With r²SCAN with HSE06 band edges, we obtain for Zn on Y's site in YAG (Y3Al5O12) [Ia-3d] (in the growth that favours it most, with chemical potentials relative to the elements of -2.19 eV for Zn and -8.05 eV for Y) (remark: not checked against measurements) a defect formation energy at the valence band maximum (q = -1) of 4.40 eV, a defect formation energy at the valence band maximum (q = -2) of 11.19 eV and a formation energy ΔE_f with the Fermi level at the center of the bandgap of 1.28 eV. Calculations on the point defect C_Zn in ZnO (zinc monoxide) (best-case growth conditions for incorporation, μ_C = 0 eV and μ_Zn = -0.99 eV with the elemental standard states as zero) with r²SCAN with HSE06 band edges + a hydrogenic model with r²SCAN's band mass (remark: not checked against measurements) yield a defect formation energy at the valence band maximum (q = +1) of 1.30 eV and a defect formation energy at the valence band maximum (q = 0) of 3.81 eV. With r²SCAN with HSE06 band edges, we obtain for the point defect B_i in quartz-type germanium(IV) oxide (dopant-favourable growth limit, μ_B − μ_B(elemental) = -2.39 eV) (remark: a lower state may be missing; not checked against measurements) a defect formation energy at the valence band maximum (q = +2) of -3.39 eV and a defect formation energy at the valence band maximum (q = -1) of 8.33 eV. With r²SCAN with HSE06 band edges, we obtain for the point defect Bi_Ge in Ge (germanium) (best-case growth conditions for incorporation, μ_Bi = 0 eV and μ_Ge = 0 eV with the elemental standard states as zero) (remark: an unsure finite-size correction; not checked against measurements) a defect formation energy at the valence band maximum (q = +1) of 0.89 eV, a defect formation energy at the valence band maximum (q = -1) of 2.82 eV and a formation energy ΔE_f with the Fermi level at the center of the bandgap of 1.27 eV. Calculations on the point defect Co_Ga in ZnInGaO4 (IGZO) [R3m, no. 160] (best-case growth conditions for incorporation, μ_Co = -2 eV and μ_Ga = -3.76 eV with the elemental standard states as zero) with r²SCAN with HSE06 band edges (remark: not converged with the cell's size; not checked against measurements) yield a defect formation energy at the valence band maximum (q = +2) of -0.78 eV. Calculations on interstitial Mg in Zn2SnO4 [P4122] (in the growth that favours it most, with chemical potentials relative to the elements of -3.24 eV for Mg) with r²SCAN with HSE06 band edges + a hydrogenic model with r²SCAN's band mass (remark: a lower state may be missing; not checked against measurements) yield a defect formation energy at the valence band maximum (q = +1) of -0.20 eV and a defect formation energy at the valence band maximum (q = 0) of 3.04 eV. Calculations on Ge on Sn's site in rutile SnO2 [P42/mnm] (in the growth that favours it most, with chemical potentials relative to the elements of -3.25 eV for Ge and -3.41 eV for Sn) with r²SCAN with HSE06 band edges + a polaron self-interaction correction (remark: not checked against measurements) yield a defect formation energy at the valence band maximum (q = +1) of 0.18 eV. Calculations on the point defect Hf_C in 4H-carborundum (substitution at the 2b Wyckoff site, 4-fold coordinated by silicon, mean distance 1.88 Å, chemical potentials set to those of the pure elements) with hybrid DFT (HSE06) (remark: a hybrid suits this metal reservoir poorly; not checked against measurements) yield a defect formation energy at the valence band maximum (q = -1) of 12.77 eV. With r²SCAN with HSE06 band edges, we obtain for the point defect Ru_i in orthorhombic tritantalum pentanitride (dopant-favourable growth limit, μ_Ru − μ_Ru(elemental) = 0 eV) (remark: a lower state may be missing; not checked against measurements) a defect formation energy at the valence band maximum (q = -2) of 6.80 eV and a formation energy ΔE_f with the Fermi level at the center of the bandgap of 1.01 eV. With r²SCAN with HSE06 band edges, we obtain for the point defect F_i in A-type lanthanum sesquioxide (dopant-favourable growth limit, μ_F − μ_F(elemental) = -3.82 eV) (remark: a lower state may be missing; not checked against measurements) a defect formation energy at the valence band maximum (q = -1) of 3.01 eV and a formation energy ΔE_f with the Fermi level at the center of the bandgap of 0.37 eV. With r²SCAN+rVV10 with HSE06 band edges + a hydrogenic model with r²SCAN's band mass, we obtain for the point defect Au_Ge in α-germanium(II) telluride (at chemical potentials of 0 eV (Au) and 0 eV (Ge) with respect to the elemental reference phases) (remark: not checked against measurements) a defect formation energy at the valence band maximum (q = 0) of 0.42 eV. Calculations on interstitial W in zinc-blende GaP [F-43m] (in the growth that favours it most, with chemical potentials relative to the elements of 0 eV for W) with r²SCAN with HSE06 band edges (remark: a lower state may be missing; the defect may not keep this charge in a larger cell; not checked against measurements) yield a defect formation energy at the valence band maximum (q = -1) of 7.60 eV. With r²SCAN with HSE06 band edges, we obtain for the point defect Ti_i in FeSi-type ruthenium monosilicide [P213, no. 198] (dopant-favourable growth limit, μ_Ti − μ_Ti(elemental) = -1.73 eV) (remark: an unsure finite-size correction; a lower state may be missing; the guest may have taken a host atom's site; not checked against measurements) a defect formation energy at the valence band maximum (q = +2) of 5.23 eV and a formation energy ΔE_f with the Fermi level at the center of the bandgap of 5.97 eV. Calculations on the point defect Cu_i in cubic aluminum monophosphide (dopant-favourable growth limit, μ_Cu − μ_Cu(elemental) = 0 eV) with r²SCAN with HSE06 band edges (remark: a lower state may be missing; not checked against measurements) yield a defect formation energy at the valence band maximum (q = +1) of -0.20 eV, a defect formation energy at the valence band maximum (q = -1) of 4.93 eV and a formation energy ΔE_f with the Fermi level at the center of the bandgap of 0.95 eV. Calculations on the point defect Pd_Hf in monoclinic hafnium(IV) oxide [P21/c, no. 14] (best-case growth conditions for incorporation, μ_Pd = -0.08 eV and μ_Hf = -9.21 eV with the elemental standard states as zero) with r²SCAN with HSE06 band edges (remark: not checked against measurements) yield a defect formation energy at the valence band maximum (q = 0) of 2.09 eV, a defect formation energy at the valence band maximum (q = -1) of 4.50 eV, a defect formation energy at the valence band maximum (q = -2) of 7.07 eV, a defect formation energy at the valence band maximum (q = -3) of 11.39 eV and a formation energy ΔE_f with the Fermi level at the center of the bandgap of 1.39 eV. Calculations on Mg on Ga's site in CuAu-ordered GaAlAs2 [P-4m2] (an ordered alloy, in the growth that favours it most, with chemical potentials relative to the elements of -1.28 eV for Mg and -0.85 eV for Ga) with r²SCAN with HSE06 band edges + a hydrogenic model with r²SCAN's band mass (remark: not checked against measurements) yield a defect formation energy at the valence band maximum (q = 0) of 1.19 eV. With r²SCAN with HSE06 band edges, we obtain for As on Mg's site in MgAl2O4 spinel [Fd-3m] (in the growth that favours it most, with chemical potentials relative to the elements of 0 eV for As and -4.07 eV for Mg) (remark: an unsure finite-size correction; not checked against measurements) a defect formation energy at the valence band maximum (q = +3) of -6.49 eV. Calculations on the point defect Ti_Si in sinoite (disilicon dinitride oxide) (best-case growth conditions for incorporation, μ_Ti = -2.87 eV and μ_Si = -1.69 eV with the elemental standard states as zero) with r²SCAN with HSE06 band edges (remark: an unsure finite-size correction; not checked against measurements) yield a defect formation energy at the valence band maximum (q = -3) of 18.43 eV and a defect formation energy at the valence band maximum (q = -4) of 25.97 eV. Calculations on the point defect Zr_In in InSb (indium monoantimonide) (best-case growth conditions for incorporation, μ_Zr = -1.38 eV and μ_In = -0.1 eV with the elemental standard states as zero) with r²SCAN+rVV10 with HSE06 band edges (remark: an unsure finite-size correction; not checked against measurements) yield a defect formation energy at the valence band maximum (q = +1) of 1.50 eV and a formation energy ΔE_f with the Fermi level at the center of the bandgap of 1.68 eV. Calculations on the point defect O_S in hawleyite (cadmium monosulfide) (best-case growth conditions for incorporation, μ_O = -1.89 eV and μ_S = -0.99 eV with the elemental standard states as zero) with r²SCAN with HSE06 band edges (remark: not checked against measurements) yield a defect formation energy at the valence band maximum (q = +2) of 1.10 eV, a defect formation energy at the valence band maximum (q = 0) of 0.59 eV and a formation energy ΔE_f with the Fermi level at the center of the bandgap of 0.59 eV. Calculations on the point defect Al_Hf in HfZrO4 (hafnium zirconate) [P-1, no. 2] (ordered alloy, under the most favorable growth conditions for the defect, Δμ_Al = -6.62 eV and Δμ_Hf = -9.21 eV relative to the elemental phases) with r²SCAN with HSE06 band edges + a polaron self-interaction correction (remark: not checked against measurements) yield a defect formation energy at the valence band maximum (q = 0) of 2.70 eV. With r²SCAN with HSE06 band edges, we obtain for the point defect Ir_Zr in tetragonal zirconium(IV) oxide (best-case growth conditions for incorporation, μ_Ir = -0.66 eV and μ_Zr = -8.96 eV with the elemental standard states as zero) (remark: not checked against measurements) a defect formation energy at the valence band maximum (q = 0) of 2.03 eV, a defect formation energy at the valence band maximum (q = -1) of 5.46 eV, a defect formation energy at the valence band maximum (q = -2) of 9.77 eV, a defect formation energy at the valence band maximum (q = -3) of 12.81 eV and a formation energy ΔE_f with the Fermi level at the center of the bandgap of 2.03 eV. Calculations on the point defect Ru_i in zincblende GeSi [F-43m, no. 216] (dopant-favourable growth limit, μ_Ru − μ_Ru(elemental) = -1.7 eV) with r²SCAN with HSE06 band edges (remark: a lower state may be missing; the defect may not keep this charge in a larger cell; not checked against measurements) yield a defect formation energy at the valence band maximum (q = +2) of 3.74 eV. With r²SCAN with HSE06 band edges, we obtain for the point defect Al_i in GeSi3 [P-4m2, no. 115] (atomically ordered alloy, growth limit most favourable to defect formation, aluminum chemical potential of 0 eV measured from the element) (remark: a lower state may be missing; not checked against measurements) a defect formation energy at the valence band maximum (q = +1) of 2.25 eV and a formation energy ΔE_f with the Fermi level at the center of the bandgap of 2.71 eV. Calculations on the point defect Ag_Ta in B-ditantalum pentoxide [C2/c, no. 15] (best-case growth conditions for incorporation, μ_Ag = 0 eV and μ_Ta = -8.07 eV with the elemental standard states as zero) with r²SCAN with HSE06 band edges (remark: not checked against measurements) yield a defect formation energy at the valence band maximum (q = -3) of 10.78 eV, a defect formation energy at the valence band maximum (q = -4) of 13.78 eV and a formation energy ΔE_f with the Fermi level at the center of the bandgap of 3.67 eV. With hybrid DFT (HSE06), we obtain for interstitial Cl in AlSb [F-43m] (with the pure elements as reservoirs) (remark: a lower state may be missing; not converged with the cell's size; not checked against measurements) a defect formation energy at the valence band maximum (q = +1) of 0.16 eV. With r²SCAN with HSE06 band edges, we obtain for the point defect Ni_i in Cu2O (red copper oxide) [Pn-3m, no. 224] (dopant-favourable growth limit, μ_Ni − μ_Ni(elemental) = -0.84 eV) (remark: a lower state may be missing; not checked against measurements) a defect formation energy at the valence band maximum (q = +1) of 2.04 eV, a defect formation energy at the valence band maximum (q = 0) of 2.96 eV and a formation energy ΔE_f with the Fermi level at the center of the bandgap of 2.96 eV. With r²SCAN with HSE06 band edges, we obtain for the point defect B_F in fluorite calcium difluoride (best-case growth conditions for incorporation, μ_B = -0.58 eV and μ_F = -6.36 eV with the elemental standard states as zero) (remark: an unsure finite-size correction; not checked against measurements) a defect formation energy at the valence band maximum (q = +3) of -10.72 eV, a defect formation energy at the valence band maximum (q = -3) of 30.93 eV and a defect formation energy at the valence band maximum (q = -4) of 40.22 eV. With r²SCAN with HSE06 band edges, we obtain for the point defect P_Ga in GaAs (gallium monoarsenide) (best-case growth conditions for incorporation, μ_P = -0.14 eV and μ_Ga = -0.9 eV with the elemental standard states as zero) (remark: not checked against measurements) a defect formation energy at the valence band maximum (q = +2) of 0.73 eV, a defect formation energy at the valence band maximum (q = +1) of 1.27 eV, a defect formation energy at the valence band maximum (q = 0) of 2.17 eV, a defect formation energy at the valence band maximum (q = -1) of 3.64 eV, a defect formation energy at the valence band maximum (q = -2) of 5.60 eV and a formation energy ΔE_f with the Fermi level at the center of the bandgap of 1.95 eV. Calculations on the point defect As_Se in cristobalite-like germanium(IV) selenide [I-42d, no. 122] (best-case growth conditions for incorporation, μ_As = 0 eV and μ_Se = -0.29 eV with the elemental standard states as zero) with r²SCAN+rVV10 with HSE06 band edges (remark: not checked against measurements) yield a defect formation energy at the valence band maximum (q = +1) of 0.61 eV, a defect formation energy at the valence band maximum (q = 0) of 0.98 eV, a defect formation energy at the valence band maximum (q = -1) of 2.25 eV and a formation energy ΔE_f with the Fermi level at the center of the bandgap of 0.98 eV. Calculations on La on Ti's site in cubic SrTiO3 [Pm-3m] (in the growth that favours it most, with chemical potentials relative to the elements of -7.53 eV for La and -8.87 eV for Ti) with r²SCAN with HSE06 band edges (remark: not converged with the cell's size; not checked against measurements) yield a defect formation energy at the valence band maximum (q = +1) of 2.94 eV, a defect formation energy at the valence band maximum (q = 0) of 4.10 eV, a defect formation energy at the valence band maximum (q = -1) of 4.80 eV and a formation energy ΔE_f with the Fermi level at the center of the bandgap of 3.13 eV. With r²SCAN+rVV10 with HSE06 band edges, we obtain for Ag on W's site in 2H-WS2 [P63/mmc] (in the growth that favours it most, with chemical potentials relative to the elements of -0.12 eV for Ag and -2.59 eV for W) (remark: not checked against measurements) a defect formation energy at the valence band maximum (q = +1) of 4.06 eV, a defect formation energy at the valence band maximum (q = 0) of 4.20 eV, a defect formation energy at the valence band maximum (q = -1) of 4.75 eV and a formation energy ΔE_f with the Fermi level at the center of the bandgap of 3.96 eV.